Crystal & Symmetry & Method & Remark & Electron effective mass [m_e] \\
\hline
BiTeF & P3m1 & r2SCAN+rVV10 & doubtful & 0.24 \\
Li$_{3}$TaTe$_{4}$ & No. 215 & rMGGAC & - & 1.38 \\
Mg$_{2}$N$_{2}$OSSc$_{2}$ & No. 139 & LDA & - & 0.25 \\
Sb6WO12 & R-3 & MS0 & doubtful & 1.18 \\
AlGaSSeTe & No. 1 & SCAN+rVV10 & - & 0.32 \\
I$_{2}$O$_{2}$Pb$_{2}$Zn & No. 12 & rVV10 & - & 0.43 \\
Mg$_{2}$O$_{4}$Zr & No. 74 & r2SCAN+D3(BJ)-ATM & - & 1.20 \\
As$_{2}$BaCdSr & No. 36 & TASK & - & 0.23 \\
Be$_{2}$Cd$_{6}$Se$_{5}$Te$_{3}$ & No. 156 & HSE06 & - & 0.13 \\
Cs2AsBr5 & No. 107 & SCAN+rVV10 & - & 0.74 \\
AsBGaN & No. 187 & r2SCAN+D3(BJ) & - & 0.10 \\
BLiS$_{4}$Si & No. 82 & PBEsol & - & 0.49 \\